DFT results

According to r2SCAN, an O atom (bonded to 2 In and 1 Ga; 3.44 Å from the defect) at interstitial H (charge -1; as H on metal; nearest metals Ga at 1.6 Å, In at 2.1 Å, In at 2.7 Å, Zn at 3.3 Å and In at 3.4 Å) in InGaZnO4 in the amorphous state (remark: such values missed their lab check; a learned potential made the glass; usually not the lowest form at this charge) has a ¹⁷O QCC (C_Q) of 5.10 MHz and an asymmetry parameter η of the electric field gradient tensor of 0.04.